Computed values

SrCa<sub>2</sub>LaCu (space group P4/mmm)
functional: r2SCAN meta-GGA
heat of formation: 0.02 eV per atom

Fr<sub>2</sub>FeF<sub>6</sub> (space group I4/mmm)
functional: r2SCAN+U
3d orbital population per Fe atom (occupied states): 5.4
barycentre of the filled part of the Fe 3d band referenced to the valence band edge E<sub>v</sub>: -5.87 eV
2p orbital population per F atom (occupied states): 5.6
barycentre of the filled part of the F 2p band referenced to the valence band edge E<sub>v</sub>: -2.57 eV

ordered LaMg<sub>0.25</sub>Zn<sub>0.75</sub> (space group Pmmm)
functional: r2SCAN meta-GGA
volume-normalised absorption cross-section of a small spherical particle in water over 400–700 nm: 19 μm²/μm³
volume-normalised absorption cross-section of a small spherical particle in water over 700–1350 nm: 4.8 μm²/μm³

NbAsPCl<sub>13</sub> (space group Cmc2<sub>1</sub>)
functional: r2SCAN+rVV10
density of states effective mass for electrons: 17 m_0
effective conduction band density of states (300 K): 1.7e+21 cm^-3
gap to the next-higher conduction band: 0.00 eV
hole eff. mass: 6.2 m_0
valence-band density-of-states effective mass: 6.8 m_0
300 K effective density of valence-band states N<sub>V</sub>: 4.4e+20 cm^-3

VW3Mo8 (space group Immm)
functional: r2SCAN meta-GGA
free-carrier plasma energy without interband screening: 7.52 eV
smallest principal value of unscreened ħω_p: 7.45 eV
lowest bulk plasmon energy: 10.93 eV
solar absorptance α<sub>s</sub> (opaque): 35 %
fraction of daylight transmitted by a 10-nm-thick film: 16 %
energy width ΔE of the hyperbolic window: 0.00 eV

MoOSeCl<sub>7</sub> (space group P-1)
functional: r2SCAN+U+rVV10
density of states effective mass for electrons: 12 m_0
effective conduction band density of states (300 K): 1e+21 cm^-3
splitting between the lowest CB and the next like-spin CB: 0.02 eV
hole eff. mass: 20 m_0
valence-band density-of-states effective mass: 13 m_0
300 K effective density of valence-band states N<sub>V</sub>: 1.2e+21 cm^-3

Cr<sub>2</sub>CoRh (space group Pmmm)
functional: r2SCAN meta-GGA
Cr 3d projected DOS at the Fermi level (states/eV per Cr atom): 0.82
Co 3d projected DOS at the Fermi level (states/eV per Co atom): 0.52
Rh 4d projected DOS at the Fermi level (states/eV per Rh atom): 0.57

KIn2NpI6 (space group R3)
functional: r2SCAN+U
net spin moment: 0.40 μB/atom

SrPbSe<sub>2</sub> (space group P4/mmm)
functional: r2SCAN+rVV10
conduction-band effective mass parallel to the ab plane: 0.13 m_0
m<sub>e</sub>*[001]: 0.71 m_0

ZrMo<sub>2</sub>Fe<sub>9</sub> (space group R-3m)
functional: r2SCAN meta-GGA
heat of formation: 0.07 eV per atom

Hf8C5N3 (space group R-3m)
functional: r2SCAN meta-GGA
electric field gradient (EFG) V<sub>zz</sub> at nitrogen nuclei: 0.42 ×10²¹ V/m²
N quadrupolar asymmetry parameter η<sub>Q</sub>: 0.41
absolute value of the nuclear quadrupole coupling constant of nitrogen: 0.209 MHz
frequency of the uppermost N NQR line: 0.178 MHz

La<sub>5</sub>In (space group Cmmm)
functional: r2SCAN meta-GGA
⟨q<sub>Bader</sub>⟩(La): 0.32 e
⟨q<sub>Bader</sub>⟩(In): -1.61 e

CoRh<sub>2</sub>Ir (space group Cm), 193Ir Mössbauer spectroscopy
functional: r2SCAN meta-GGA
chemical isomer shift of Ir relative to iridium metal: 0.84 mm/s

Sc<sub>2</sub>BiP (space group R-3m)
functional: r2SCAN meta-GGA
⟨q<sub>Bader</sub>⟩(Sc): 1.62 e
⟨q<sub>Bader</sub>⟩(Bi): -1.37 e
⟨q<sub>Bader</sub>⟩(P): -1.87 e

RbDy<sub>2</sub>CuSe<sub>4</sub> (space group Cmcm)
functional: r2SCAN+rVV10 shifted to the HSE06 gap
refractive index at 589 nm for light polarized along a: 2.77
real part of the refractive index for E ∥ b at 589 nm: 2.66
real part of the refractive index for E ∥ c at 589 nm: 2.78

BaSrGaSi (space group Amm2)
functional: r2SCAN meta-GGA
real part ε<sub>1</sub> of the complex permittivity for 633 nm light: 6.4
optical dielectric constant (imaginary part, 633 nm): 15